- gaseous Ga(allyl), name: (allyl)gallium: ωB97M-V//ωB97X-D3(BJ) (remark: more diffuse functions might bind the anion more; the ion is at best metastable) Ga 4p AO contribution to the excess-electron MO (rearranged anion) 95 %, root-mean-square radius of the orbital occupied by the excess electron in the rearranged anion 2.8 angstrom
- P42/nmc-phase ZrO₂ whose cation sites are 12.5% Y and whose O sites are 3.12% vacant, the vacancies compensating the dopant, zero pressure, one Zr₂₈Y₄O₆₂ SQS: r2SCAN+rVV10 Q_Bader(Y), mean 2.27 e, Q_Bader(Zr), mean 2.69 e, Q_Bader(O), mean -1.36 e
- sublimation Zr2(C6H18N4Si)2(NMe2)4(s) → Zr2(C6H18N4Si)2(NMe2)4(g) (C6H18N4Si has SMILES CN(C)[Si]([N-2])(N(C)C)N(C)C), crystal of discrete molecules packed in C2/c, 2 f.u. in the primitive cell: PBE0-D4//rev-vdW-DF2 (remark: the same calculation in rev-vdW-DF2 missed its lab check on differences between like compounds) ΔE_sub (static, no vibrations) 135.7 kJ mol⁻¹, enthalpy change on sublimation at 298 K 133.4 kJ mol⁻¹, DFT-D4 dispersion term in the electronic sublimation energy 167.4 kJ mol⁻¹
- silver on the Al sublattice at the Σ3 (112)[11̄0] symmetric tilt grain boundary in RuAl with the CsCl structure, areal solute density 2.29 atoms/nm²: PBEsol + Landauer transport (remark: the same calculation in r2SCAN missed its lab check on pure metals' clean boundaries; a lower, rearranged form isn't counted; may not be converged) added area-specific resistance vs. the undoped boundary 0.195 fΩ m², RA 0.817 fΩ m², mean reflection coefficient for electrons 52.8 %, conductance per area from the Landauer formula 0.6459 ×10¹⁵ S/m²